compound; symmetry; system; functional; remark; highest zone-center phonon [cm-1]
MgO₂Zn; R3̄m; (0001) plane strained biaxially by +2%; DFT (PBE); without LO-TO splitting; 504
NaLiC2; Imm2; -; DFT (PBE); without LO-TO splitting; 1874
Li₂NbO₆Ta; R3̄; -; DFT (PBEsol); without LO-TO splitting; 890
RuNiSi2; P21; -1% uniaxial strain along [001]; MACE-MPA-0 (machine-learned potential); without LO-TO splitting; 376